With SevenNet-l3i5 (machine-learned potential), we obtain for an atomically thin sheet of Hf<sub>2</sub>S<sub>2</sub>Se<sub>4</sub>Zr (remark: doubtful: the cell and its end members may not have kept one structure) a mixing enthalpy ΔH<sub>mix</sub> with respect to Hf<sub>2</sub>ZrSe<sub>6</sub> and Hf<sub>2</sub>ZrS<sub>6</sub> in the same 2D structure of 1.403 meV/atom. With WC, we obtain for a sheet of Hf2ZrSe3S3 (remark: doubtful: it includes the strain energy of another functional's geometry) a mixing enthalpy ΔH<sub>mix</sub> with respect to Hf<sub>2</sub>ZrSe<sub>6</sub> and Hf<sub>2</sub>ZrS<sub>6</sub> in the same 2D structure of -0.698 meV/atom. With r2SCAN, we obtain for an atomically thin sheet of Hf<sub>2</sub>S<sub>5</sub>SeZr (remark: doubtful: the cell and its end members may not have kept one structure) a mixing enthalpy ΔH<sub>mix</sub> with respect to Hf<sub>2</sub>ZrSe<sub>6</sub> and Hf<sub>2</sub>ZrS<sub>6</sub> in the same 2D structure of -0.040 meV/atom.